Crystal	Symmetry	Functional	Result
CoIrNbRu	Pmmm	r2SCAN	elastic stiffness constant C11 397 GPa; elastic stiffness constant C12 219 GPa; elastic stiffness constant C13 215 GPa; elastic stiffness constant C22 331 GPa; elastic stiffness constant C23 176 GPa; elastic stiffness constant C33 399 GPa
FePt8Rh2	C2/m	r2SCAN	elastic stiffness constant C46 2.2 GPa